Computed values

Q: What does r2SCAN+rVV10 give for AlN(10-10), with one F on each top Al and one H on each top N, after replacing 6.5 N per nm² by 3 F each (0.93 nm² cell) (remark: a rebuilt layer, which a real surface needn't reach; from a provisional projection)?
A: The mean ICOHP of the intact Al–N back bonds before modification, for surface Al bonded to 1 F of the added atoms is -5.62 eV and the ICOHP_avg,after of retained Al–N back bonds for surface Al coordinated by 1 added F is -5.93 eV.